{"formula": "WMo2CrN4", "sg": "P-3m1", "case": "(11-20) surface, 4.2 Å film", "xc": "r2SCAN", "remark": "doubtful", "density of states within about 0.2 eV of the Fermi energy [states/eV per atom]": 0.636}
{"formula": "MoPt2-type Ni2V (001)", "case": "3.8 Å thick layer", "xc": "WC", "density of states within about 0.2 eV of the Fermi energy [states/eV per atom]": 1.952}